Simulation summary

At the HSE06 hybrid DFT level, a Pt substitutional (PtSi) in diamond cubic silicon in Fd$\bar{3}$m (charge -1, spin 1/2, about C1 symmetry, nucleus: Pt with 4 Si at 2.31 to 2.34 Å, part of the defect and with the most spin) (remark: transition-metal guests' couplings missed their lab check; not the lowest state that a search found; the ground state is unsure; much of the isotropic part may be the PAW potential's error; the orbital term is left out, and may be large) shows an isotropic ¹⁹⁵Pt hyperfine coupling constant A$_{iso}$ of -308 MHz.
At the PBEsol on HSE06 geometries level, Si-site Pt (PtSi) in β-silicon nitride (charge -1, spin 1/2, about C1 symmetry, nucleus: Pt with 4 N at 1.97 to 2.12 Å, part of the defect and with the most spin) (remark: transition-metal guests' couplings missed their lab check; much of the isotropic part may be the PAW potential's error; the orbital term is left out, and may be large) shows an isotropic ¹⁹⁵Pt hyperfine coupling constant A$_{iso}$ of -285 MHz.